orthorhombic Fe12Sc [Immm], neutral Fe-site vacancy (V_{Fe}) (site 1 of 3), 26-site supercell by DFT-PBEsol (remark: doubtful: it relaxed to a cell whose proportions differ from the given one's by over 8%) -> density of states within about 0.4 eV of the Fermi energy 1.362 states/eV per atom, spin polarisation in the vicinity of the Fermi level 14.76 %, net spin magnetic moment per cell 39.61 Bohr magnetons, largest on-site spin moment 2.304 Bohr magnetons
L12 Co3Ta, Sn at the Co position (Sn_{Co}), 1 in every 24 substituted by vdW-DF2 -> substitution energy E_sub 1.63 eV
tetragonal Ru5TiSi4 [P4/mmm], Bi at the Si position (Bi_{Si}) (site 2 of 2), 1 in every 16 substituted by DFT-PBEsol -> density of states within about 0.4 eV of the Fermi energy 0.307 states/eV per atom
monoclinic Ga5Ru2Ca [C2/m] by DFT-PBEsol -> volume per atom 17.0 Å3/atom
CaF2 [Fm-3m], (311) surface, 11.4 Å film by DFT-r2SCAN -> E_surf 1.13 J m-2 [measured: CaF2 (Fm-3m): surface energy 0.45 J/m² (experimental)]
monoclinic Mg6SSe5 [C2/m] by optB86b-vdW -> orientationally averaged effective hole mass (harmonic average) 0.384 m_0
Mg3ZnGa4 [P-1], neutral Mg-on-Ga antisite, 32-atom cell by DFT-r2SCAN -> average outward displacement of the defect's nearest neighbors 0.114 Å, largest displacement magnitude among host-lattice atoms 0.567 Å
tetragonal NbTiGe [P4/nmm], (100) surface plane, d_slab = 10.8 Å by WC -> density of states within about 0.2 eV of the Fermi energy 0.848 states/eV per atom
trigonal Mo2WZrS8 [P3m1], Fe at the Mo position (Fe_{Mo}) (site 2 of 2), 1 in every 8 substituted by rVV10 -> substitution energy E_sub 2.68 eV
monoclinic Cr2RhRuP4 [Pm] by DFT-HSE06 (remark: not the ground state; doubtful: the cell isn't fully relaxed) -> net magnetization 0.59 Bohr magnetons per atom
rhombohedral Ga2ZnCoSc4 [R-3m], neutral antisite Ga on the Sc sublattice (Ga_{Sc}) (14-fold site), 32-atom cell, μi = μi(pure element) by DFT-r2SCAN -> E_f 1.25 eV
orthorhombic Ga2Sc5Te [Fmmm], neutral Te-site vacancy (V_{Te}), 32-atom cell, μi = μi(pure element) by r²SCAN+SOC (remark: doubtful: it includes the strain energy of another functional's geometry) -> E_f 4.05 eV
tetragonal Cu5FeAg10 [I4mm], two widely spaced dopants by DFT (LDA) -> density of states within about 0.4 eV of the Fermi energy 0.497 states/eV per atom, spin polarisation in the vicinity of the Fermi level -42.50 %, net spin magnetic moment per cell 5.8 Bohr magnetons, largest on-site spin moment 3.010 Bohr magnetons
tetragonal Pt9Y2Sb [P4/mmm], Bi at the Sb position (Bi_{Sb}), 1 in every 4 substituted by DFT-PBEsol -> density of states within about 0.4 eV of the Fermi energy 0.502 states/eV per atom
Ni5AsTe2, Bi at the As position (Bi_{As}) in a sheet, 1 in every 4 substituted by DFT-r2SCAN (remark: doubtful: the reference from which the result counts may be unsound) -> change in the in-plane area per atom 12.26 %
monoclinic Gd2Si2O7 [P2_1/c], (010) surface plane, d_slab = 11.0 Å by DFT-r2SCAN -> E_vac − E_CBM 2.12 eV
Al5PAsSb3 [Imm2] by DFT-r2SCAN -> heat of formation -0.39 eV per atom
chalcopyrite SnZnAs2, Si at the Sn position (Si_{Sn}), 1 in every 8 substituted by PET-MAD-S 1.6 (machine-learned potential) -> substitution energy E_sub 0.13 eV
Pt4Ni5 [C2/m], (110) surface, 6.7 Å film by DFT-r2SCAN -> net magnetization 0.73 Bohr magnetons per atom
monoclinic AuAsTe [Cm], (010) surface plane, d_slab = 6.0 Å by DFT-PBEsol -> E_vac − E_CBM 4.86 eV
Ru2CoNi2Al3 [R3m], neutral Ni-on-Co antisite, 32-atom cell, from the pure elements by r²SCAN+rVV10 (remark: doubtful: it includes the strain energy of another functional's geometry) -> E_f -0.05 eV
orthorhombic In7P6As [Imm2], S at the P position (S_{P}) (site 3 of 3), 1 in every 12 substituted by DFT-HSE06 (remark: doubtful) -> substitution energy E_sub 0.42 eV
Zr3C2Sn [P63/mmc], neutral Zr vacancy (3-fold site), 36-atom cell, from the pure elements by DFT-PBEsol -> E_f 5.34 eV
rhombohedral Pb2HgSr4 [R-3m], In at the Pb position (In_{Pb}), 1 in every 8 substituted by MS1 (remark: doubtful) -> net spin magnetic moment per cell 0.330 Bohr magnetons, largest on-site spin moment 0.034 Bohr magnetons